Computed values

Task: estimate the r2SCAN+rVV10 result for the coincidence interface of Cu(111) with bcc Ta(110) (matched at 14:10 surface cells, rotated by 10.2°, Ta strained by 3.1% and -2.7%) (remark: not checked against measurements; an idealized interface).
Answer: work of cleaving inside the Cu, leaving its interfacial layer attached 3.69 J/m²

Q: What does DFT (r2SCAN) give for the coincidence interface of Cu(111) with Ti(0001) (matched at 4:3 surface cells, rotated by 30°, Ti strained by -0.6% and -0.6%) (remark: not checked against measurements; an idealized interface)?
A: The work of cleaving inside the Cu, leaving its interfacial layer attached is 2.93 J/m².

Task: estimate the RPBE result for the coincidence interface of Cu(001) with TiN(001) (matched at 13:9 surface cells, rotated by 33.7°, TiN strained by 1.5% and 1.5%) (remark: not checked against measurements; an idealized interface).
Answer: work of cleaving inside the Cu, leaving its interfacial layer attached 2.00 J/m²

Q: What does DFT (PBEsol) give for the coincidence interface of Cu(111) with C-terminated 3C-SiC(-1-1-1) (matched at 13:9 surface cells, rotated by 13.9°, SiC strained by -1.4% and -1.4%) (remark: not checked against measurements; an idealized interface)?
A: The work of cleaving inside the Cu, leaving its interfacial layer attached is 3.52 J/m².